Task: estimate the DFT (r2SCAN) result for ScPdSn₄ in I4/mcm, no. 140.
Answer: elastic constant (C11) 130 GPa, elastic constant (C12) 54.1 GPa, elastic constant (C13) 48.4 GPa, elastic constant (C33) 107 GPa, elastic constant (C44) 21.1 GPa and elastic constant (C66) 37.0 GPa

Task: estimate the DFT (r2SCAN) result for TiFeSi in Amm2.
Answer: elastic constant (C11) 196 GPa, elastic constant (C12) 138 GPa, elastic constant (C13) 115 GPa, elastic constant (C22) 281 GPa, elastic constant (C23) 73.5 GPa and elastic constant (C33) 303 GPa

Q: What does r²SCAN+rVV10 give for C₂H₁₀AlB₅N₂O₁₀ in Pc, no. 7?
A: The elastic constant (C46) is 1.8 GPa.

Task: estimate the r²SCAN+rVV10 result for Rb₅GeP₃ in Pnma, no. 62.
Answer: elastic constant (C11) 37.7 GPa, elastic constant (C12) 14.0 GPa, elastic constant (C13) 10.3 GPa, elastic constant (C22) 36.1 GPa, elastic constant (C23) 16.7 GPa and elastic constant (C33) 30.0 GPa